First-principles data

1. α-cristobalite SiO₂(101) surface with 4.9 single silanol groups per nm², surface O atom (bonded to Si, and to Mo of the adsorbate; level with the adsorbate-free surface's top heavy atom) beside the adsorbed product of the step O-MoOCl3* + H → O-MoOCl2* + HCl (earlier: MoOCl4 binds at O-H and loses Cl as HCl), adsorbed at an areal density of 0.61/nm²: r2SCAN on r2SCAN+rVV10 geometries (remark: the product may have lower forms) Bader effective charge of oxygen in the ground state -1.37 e, Bader charge of O with the core hole (hole charge included) -0.81 e
2. non-crystalline Al₂O₃ carrying 7.2 OH per nm² of surface, surface O atom (bonded to 2 Al, and to O of the adsorbate; 3.3 Å below the adsorbate-free surface's top heavy atom) beside adsorbed atomic O, adsorbed at an areal density of 0.90/nm²: r2SCAN on r2SCAN+rVV10 geometries (remark: one small patch, and a learned potential made the glass; the surface is metastable, as it has a lower form; at best metastable, as a reacted form is lower; a bond of the surface opens; less sure, as electrons probably drifted into a level that the hole pulls down) Bader charge of O with the core hole (hole charge included) -0.57 e
3. hydroxylated wurtzite ZnO(0001), with 5.6 bridging OH per nm², surface O atom (bonded to H and Zn, and to Al of the adsorbate; 0.7 Å above the adsorbate-free surface's top heavy atom) beside the adsorbed product of the step O-H* + AlCl3 → O-AlCl2* + HCl, coverage 0.92 per nm²: r2SCAN on r2SCAN+rVV10 geometries (remark: the slab has an unscreened polarization field; the product may have lower forms) Bader effective charge of oxygen in the ground state -1.43 e, Bader charge of O with the core hole (hole charge included) -0.86 e
4. amorphous HfO2 with 6.7 OH per nm², surface O atom (bonded to H and Hf, and to Mo of the adsorbate; accepting an H bond from O; 1.8 Å below the adsorbate-free surface's top heavy atom) beside the adsorbed product of the step O-H* + MoO2Cl2 → O-MoO2Cl* + HCl, coverage 0.84 per nm²: r2SCAN on r2SCAN+rVV10 geometries (remark: one small patch, and a learned potential made the glass; the product may have lower forms) Bader effective charge of oxygen in the ground state -1.28 e, Bader charge of O with the core hole (hole charge included) -0.84 e